compound	symmetry	case	theory	remark	result
(100) Ag8Ge surface	I4/mmm	8.6-Å-thick slab	HSE06	doubtful: it includes the strain energy of another functional's geometry	surface energy 0.9 J/m2
BaCaTe4	P4/nbm	(100) surface, 10.3 Å film	HSE06	-	calculated smallest direct gap 1.857 eV
Ca2CuZn4Ge3	C222	Ga substituting for Ge (Ga_Ge) (4-fold site), 1 out of 9	HSE06	-	substitution energy 0.0 eV
Ti4GeSb7	Pm	-	HSE06	-	density of states within about 0.4 eV of the Fermi level 0.288 states/eV per atom
Ag8Cu	-	thin film exposing the (100) face, around 9 Å thick, {731} surface in the parent cubic setting, substitutional Au on the outermost Ag sites	BEEF-vdW	doubtful	density of states within about 0.2 eV of the Fermi level 0.262 states/eV per atom
(110) Sc2NiAl surface	P4/mmm	4.5-Å-thick slab	r2SCAN	-	surface energy 1.5 J/m2
TiSe3	P2_1/m	P substituting for Se (P_Se) (site 3 of 3), 1 out of 24	HSE06+D3(BJ)	-	substitution energy 1.8 eV
Y8CoAu2	C2/m	-	PET-OMat-S (machine-learned potential)	-	shear modulus (Hill average) 19.74 GPa; Young's modulus (Hill average) 52.76 GPa; highest zone-centre vibration of the computed cell 172.3 cm⁻¹; Poisson's ratio (Hill average) 0.336; longitudinal speed of sound in a polycrystal 3.471 km/s; transverse speed of sound in a polycrystal 1.725 km/s